Simulation summary

## GaAl3P4 [P3m1], cell parameters taken from GaAl3As4
r2SCAN+D3(BJ) results
mean electronic relative permittivity: 8.144
long-wavelength refractive index (mean over directions): 2.854

## Ag2InSn [Amm2]
DFT (PBEsol) results
lattice constant a: 4.524 Å
lattice constant b: 3.534 Å
lattice constant c: 10.44 Å
density: 8.939 g/cm³
mean distance to the nearest neighbour: 2.822 Å

## SrLaZr2O6 [I-42m], on the lattice of SrLaTi2O6
r2SCAN-L results
theoretical band gap: 0.0 eV

## BaZnOSe [P3m1]
DFT (PBEsol) results
static permittivity: 13

## Lu2CuAl3 [P3m1], cell parameters taken from Y2CuAl3
HSE06 hybrid DFT results
density of states within about 0.2 eV of the Fermi level: 0.286 states/eV per atom

## InAl4N2P3 [R3m]
SOGGA11 results
energy of formation: -0.5 eV/atom

## AgAu2Al [P63/mmc]
DFT (PBEsol) results
energy of formation: -0.2 eV/atom

## GaAl2NP2 [Imm2]
vdW-DF2 results
shear modulus (Hill average): 58.51 GPa
Young's modulus (Hill average): 142.8 GPa
Poisson's ratio (Hill average): 0.221
Vickers hardness (empirical estimate): 8.835 GPa
longitudinal speed of sound in a polycrystal: 7.298 km/s

## B1 CaO, (110) biaxial strain, ε = +1%
PBEsol0 results
theoretical smallest direct gap: 6.364 eV
energy relative to the unstrained cell: 2.185 meV/atom
mean in-plane stress, positive in tension: 2.546 GPa
experimental value: unstrained CaO (NaCl type, Fm-3m): smallest direct gap 6.88 eV (single crystal, 2 K, direct gap at X point)

## GaAlNP [P-4m2]
r2SCAN meta-GGA results
remark: without LO-TO splitting
top optical phonon: 608 cm-1

## WMoS3Se [P3m1], +3.6% uniaxial strain along [0001]
r2SCAN+D3(BJ) results
lowest optical phonon at the zone centre (negative if imaginary): 21.77 cm⁻¹

## AlPO4 [P2_1], (001) biaxial strain, ε = +2.4%
HSE06+BSE results
binding energy of the lowest direct exciton: 1.498 eV
refractive index at 589 nm with excitons: 1.500
experimental value: unstrained AlPO4 (berlinite, hexagonal, P3121): refractive index 1.529 (at 589 nm)

## SrCaCo4Ge4 [Cmmm]
PET-OMat-S (machine-learned potential) results
energy of formation: -0.4 eV/atom

## Fr2CdH4 [I4/mmm], +5.4% shear strain between [001] and [110]
DFT (PBEsol) results
remark: without LO-TO splitting
top optical phonon: 1086 cm-1

## GaAl5N6 [P31m]
DFT (PBEsol) results
static permittivity: 9

## CaRuO4 [I4_1/a], (001)-plane biaxial strain: +1%, cell clamped out of plane
vdW-DF-cx results
remark: doubtful: the gap is so narrow that the bands may be crossed or inverted
theoretical band gap: 0.0 eV

## PoTeSe4 [C2]
r2SCAN+D3(BJ) results
density: 6.215 g/cm³
mean distance to the nearest neighbour: 2.510 Å
lattice constant a: 10.78 Å
lattice constant b: 8.279 Å
lattice constant c: 7.818 Å
β of the conventional cell: 92.01 °

## Mg3SnS4 [P4/mmm]
PET-OMAD-S (machine-learned potential) results
bulk modulus: 68 GPa

## Ruddlesden-Popper K3Zn2F7, (100)-plane biaxial strain: +2.4%, cell clamped out of plane
r2SCAN meta-GGA results
remark: without LO-TO splitting
top optical phonon: 418 cm-1

## ErPtBi [F-43m]
r2SCAN meta-GGA results
volume: 25 Å³/atom

## TiAs2O6Cl2 [P-3]
SevenNet-0+D3(BJ) (machine-learned potential) results
elastic constant C44: 7.68 GPa
Poisson's ratio (Hill average): 0.141

## BaSrPt2O6 [Amm2], cell parameters taken from BaCaPt2O6
DFT (PBEsol) results
remark: doubtful
mean electronic relative permittivity: 8.144
long-wavelength refractive index (mean over directions): 2.854

## WMoTe4 [R3m]
rVV10 results
volume: 27 Å³/atom

## SrCu2Ge [R-3m]
N12 results
density of states within about 0.2 eV of the Fermi level: 0.309 states/eV per atom
mean Fermi velocity: 7.192 10⁵ m/s